Pd2AuZn [P4/mmm], Hg substituting for Au, 1 in 8 | r2SCAN | average DOS within approximately ±0.4 eV of the Fermi level: 0.246 states/eV per atom
Ag2CaSe2(11-20) [P-3m1], film thickness 6.4 Å | HSE06 | mean nearest-neighbour distance: 2.693 Å | slab thickness between the outermost nuclei: 4.609 Å | shortest interatomic distance: 2.639 Å